Q: What does TASK give for near-interface V_O, monoclinic HfO₂(001) on amorphous SiO₂ (0.6 Å deep in a-SiO₂, measured from interface 1) (remark: one site in one model; the same calculation in HSE06 missed its lab check)?
A: The trap energy above the monoclinic HfO₂ valence band, +2/0 transition is 3.74 eV and the trap energy above the monoclinic HfO₂ valence band, 0/-1 transition is 4.99 eV.